First-principles data

rhombohedral NbMoS4 (No. 160); GFN1-xTB (tight binding) (remark: without LO-TO splitting); highest zone-center phonon: 393 cm⁻¹
SnSeTe, nanosheet, on the lattice of MoSeTe; PET-OMat-S (machine-learned potential) (remark: without LO-TO splitting); highest zone-center phonon: 162 cm⁻¹
tetragonal SrFCl (No. 129), on the lattice of BaFCl; PBEsol (remark: without LO-TO splitting); highest zone-center phonon: 265 cm⁻¹
trigonal Mg2Cl3Br (No. 156); LDA (remark: without LO-TO splitting); highest zone-center phonon: 395 cm⁻¹
GeSiO4 (Cmmm), +1.6% uniaxial strain along [100], other dimensions held; PBEsol (remark: without LO-TO splitting); highest zone-center phonon: 855 cm⁻¹
tetragonal MgZnO2 (No. 122), -0.5% biaxial strain in the (100) plane; PBEsol (remark: without LO-TO splitting); highest zone-center phonon: 548 cm⁻¹
tetragonal KNa2CuO2 (No. 107); PBEsol (remark: without LO-TO splitting); highest zone-center phonon: 625 cm⁻¹
LuTaO4 (P-4m2); LDA (remark: without LO-TO splitting); highest zone-center phonon: 679 cm⁻¹
orthorhombic MoAg (No. 65), +2.25% shear strain between [010] and [100]; PET-MAD-S 1.6 (machine-learned potential) (remark: without LO-TO splitting); highest zone-center phonon: 183 cm⁻¹
hexagonal Ta2WN3 (No. 189); PBE (remark: without LO-TO splitting); highest zone-center phonon: 649 cm⁻¹
rutile-type CaBr2, +2% uniaxial strain along [110]; PBEsol (remark: without LO-TO splitting); highest zone-center phonon: 213 cm⁻¹
Al4AsSb3 (R3m), +1% biaxial strain in the (0001) plane; PET-OMat-S+D3(BJ) (machine-learned potential) (remark: without LO-TO splitting); highest zone-center phonon: 358 cm⁻¹